{"compound": "CaInAuAl", "space_group": "Cmc21, orthorhombic", "method": "DFT (PBEsol)", "mean atomic volume [Å³/atom]": 21.2}
{"compound": "CrGe4", "space_group": "Im-3m, cubic", "method": "HISS", "calculated band gap [eV]": 0.00}
{"compound": "SrCdF4", "space_group": "I41/a", "method": "PBEsol+D3", "calculated lowest direct bandgap [eV]": 4.273}
{"compound": "Ge2Si", "space_group": "P3m1, trigonal", "method": "GFN1-xTB (tight binding)", "mean atomic volume [Å³/atom]": 23.5}